When Zr3O [P6322] is calculated with BEEF-vdW, the density of states within about 0.4 eV of the Fermi energy is 0.709 states/eV per atom.

We ran HSE06 on the (010) surface of FrZnI3 [Cmc21] (14.7 Å film) and found that its ionization potential (IP) is 6.59 eV.

When a neutral N vacancy (site 1 of 3) in Al5As3GaN3 [P1] (24-atom supercell) is calculated with HSE06, the density of states within about 0.4 eV of the Fermi energy is 0.081 states/eV per atom.

We ran PBEsol on the (010) facet of Cr5MnRh6 [Cmmm] (16.9 Å thick film) (remark: not the ground state; doubtful) and found that its magnetization M is 0.37 μB/atom.